cubic CoNiCuIn in F4̄3m by LDA => formation energy from the elements 0.11 eV/atom
LaAl2Ge2 in P-3m1 by LAK (remark: doubtful: it includes the strain energy of another functional's geometry) => formation energy from the elements -0.44 eV/atom
monoclinic Cd₂SeTe in C2/m by rev-vdW-DF2 => formation energy from the elements -0.28 eV/atom
cubic LiBaF₃ in Pm3̄m by PET-MAD-S 1.6 (machine-learned potential) => formation energy from the elements -3.84 eV/atom
monoclinic InGaAl₂S₆ in Pm by PBE+D3(BJ) (remark: doubtful: it includes the strain energy of another functional's geometry) => formation energy from the elements -0.89 eV/atom
rhombohedral MnB₂ZrO₆ in R3̄ by PBE => formation energy from the elements -2.52 eV/atom
Re2MoO9 in I4/mmm, I4/mmm order with 56% unlike pairs by r²SCAN (remark: doubtful: it includes the strain energy of another functional's geometry) => formation energy from the elements -1.80 eV/atom
orthorhombic MoSnSe₄ in Imma by RPBE (remark: doubtful: it includes the strain energy of another functional's geometry) => formation energy from the elements -0.27 eV/atom
cubic Na₃GaF₆ in Fm3̄m by PBEsol => formation energy from the elements -2.68 eV/atom
SnSiO3 in P2/c by SevenNet-l3i5 (machine-learned potential) => formation energy from the elements -2.11 eV/atom
CrB-type YSi in Cmcm by r²SCAN (remark: doubtful: it includes the strain energy of another functional's geometry) => formation energy from the elements -0.92 eV/atom; vs experimental value: formation enthalpy = -0.698 eV/atom (298 K)
orthorhombic Hf₂NbCN₂ in Imm2 by PET-OMat-S (machine-learned potential) => formation energy from the elements -1.35 eV/atom
trigonal LaY₂GaO₆ in P3m1 by MACE-MPA-0 (machine-learned potential) => formation energy from the elements -3.03 eV/atom
trigonal Zn₂PBr in P3m1 by LDA => formation energy from the elements -0.37 eV/atom
orthorhombic NaLaPb₂O₆ in Amm2 by LDA (remark: doubtful: it includes the strain energy of another functional's geometry) => formation energy from the elements -1.84 eV/atom
LaErPAs in R3m by r²SCAN (remark: doubtful: it includes the strain energy of another functional's geometry) => formation energy from the elements -1.66 eV/atom